| Compound | Space group | System | experimental value | Theory | Remark | Formation energy from the elements [eV atom⁻¹] |
|---|---|---|---|---|---|---|
| CaINSr | R3m | - | - | HSE06 hybrid DFT | - | -1.22 |
| Ni3RuY4 | I4/mmm | - | - | SevenNet-l3i5 (machine-learned potential) | - | -0.39 |
| Hg6MgSe5Te2 | R3m | - | - | PET-OMat-S (machine-learned potential) | - | -0.29 |
| ordered ScSi1.5Ge0.5 | Pm | - | - | r2SCAN meta-GGA | - | -0.53 |
| Fe7Pb | I4/mmm | - | - | DFT-LDA | doubtful: it includes the strain energy of another functional's geometry | 0.27 |
| CoFe3Ir5Ni | Pm | - | - | PET-OMat-S (machine-learned potential) | - | -0.03 |
| ordered Mg0.5Hg0.25Zn0.25S | R3m | R3m ordered phase, 30% dissimilar pairs | - | HSE06 hybrid DFT | - | -1.05 |
| BSbSe | R-3m | - | - | r2SCAN+rVV10 | - | 0.50 |
| ordered Pb2Bi2Se2.5Te2.5 | Pm | - | - | r2SCAN meta-GGA | doubtful: it includes the strain energy of another functional's geometry | -0.43 |
| Mo5Ru | C2/m | - | - | DFT (PBEsol) | - | 0.24 |
| Pb2STe4Zn3 | R3m | - | - | MS2 | doubtful: it includes the strain energy of another functional's geometry | -0.26 |
| MoS2 | R-3m | - | MoS2 (P63/mmc): formation enthalpy = -275.4 kJ/mol, or -0.9514 eV/atom (298 K) | RPA@r2SCAN | - | -0.75 |